DFT results

N-doped Σ3 (110) twist grain boundary of bcc W, interstitial solute, areal density 1.17 nm⁻²
functional: PBEsol + Landauer transport
remark: the same calculation in r2SCAN missed its lab check on pure metals' clean boundaries; the functionals differ widely on the added resistance; may not be converged
specific resistance added to the clean boundary's: -0.050 fΩ m²
specific resistance: 1.30 fΩ m²
mean electron reflection probability: 53.5 %
Landauer conductance per area: 0.4112 ×10¹⁵ S/m²